Computed values

Compound & Symmetry & System & Theory & Calculated band gap [eV] & experimental value \\
\hline
HgSnCl$_{6}$ & R-3, rhombohedral & - & DFT (r2SCAN) & 1.8 & - \\
CaSn$_{2}$Te$_{3}$ & Immm, orthorhombic & constrained to the CaPb$_{2}$Te$_{3}$ lattice & PBEsol0 & 1.5 & - \\
NBrCl & P-1, triclinic & - & r2SCAN+D4 & 2.1 & - \\
Sc$_{2}$IrCu & Fm-3m, cubic & (110) biaxial strain, ε = +2.4% & hybrid DFT (HSE06) & 0.0 & - \\
LuTi$_{2}$Ga$_{4}$ & I4/mmm, tetragonal & uniaxial [001] strain of +2.4% & DFT (r2SCAN) & 0.0 & - \\
Sc$_{3}$AlN$_{4}$ & C2/m, monoclinic & (001) biaxial strain, ε = -0.75% & hybrid DFT (HSE06) & 1.3 & - \\
TiSn3S5Se3 & P3m1 & - & DFT-PBEsol & 0.2 & - \\
CaZnGa$_{4}$O$_{8}$ & F-43m, cubic & - & PBE0 & 4.9 & - \\
NbWRhAl & P4mm & - & hybrid DFT (HSE06) & 0.0 & - \\
PbMoSe$_{4}$ & I4$_{1}$/a, tetragonal & - & hybrid DFT (HSE06) & 0.7 & - \\
HfV$_{3}$C$_{2}$N$_{2}$ & P3m1, trigonal & constrained to the HfTa$_{3}$C$_{2}$N$_{2}$ lattice & hybrid DFT (HSE06) & 0.0 & - \\
Cd2Zn3Te5 & I-4m2 & +1.2% shear strain between [100] and [001] & M05 & 2.6 & Cd0.4Zn0.6Te (alloy, zinc blende, F-43m): optical gap 1.7 eV (film, direct; thermally evaporated, annealed at 400 C in Ar, UV-VIS-NIR spectroscopy) \\
In3Al2P3Sb2 & R3m & on the lattice of In3Al2As3Sb2 & HLE17 & 0.0 & - \\
NaHF$_{2}$ & Pnnm, orthorhombic & - & HLE17 & 9.5 & - \\
Mn2InGa & P4/mmm & on the lattice of Ti2InGa & DFT-PBEsol & 0.0 & - \\
AgNiP & P4/nmm, tetragonal & - & DFT (LDA) & 0.0 & - \\